formula; space group; functional; Debye temperature from elastic constants [K]
indium gallium selenide InGaSe2; Pmn21; DFT (PBEsol); 221.6
Ba2CaSbBr2Cl; P4/mmm; HISS; 200.8
BeMg3S2Se2; R3m; DFT (PBEsol); 307.8
SrPbC4N4S4; C2; DFT (PBEsol); 258.1